| Compound | Symmetry | Theory | Energy of mixing ΔE_mix (reference states: MgCdSSe and MgCdSTe, both in space group P4/mmm) [meV atom⁻¹] |
|---|---|---|---|
| tetragonal Cd₂Mg₂S₂TeSe | P4/mmm | PET-MAD-S 1.6 (machine-learned potential) | 18.10 |